Simulation summary

Compound; System; Functional; Remark; Binding energy Eb of the oxygen 1s level with respect to the vacuum level of the surface without adsorbates (calibrated to one measured line) [eV]; O 1s chemical shift referenced to the substrate's own O 1s line [eV]
silanol-terminated SiO2 (α-cristobalite, (101) face) with 4.9 single ≡Si–OH sites per nm²; "O atom (in Cl3H2HfO3Si; bonded to Si and Hf) of the adsorbed product of the step Hf-O-H* + SiCl4 → Hf-O-SiCl3* + HCl (earlier: HfCl4 binds at O-H and loses Cl as HCl, then H2O replaces the grafted group's Cl with OH, releasing HCl (three times)), 0.61 nm⁻² coverage"; PBEsol ΔSCF on r2SCAN+rVV10 geometries; "its lab check passed, but had no case like this; the product may have lower forms"; 537.36; -0.58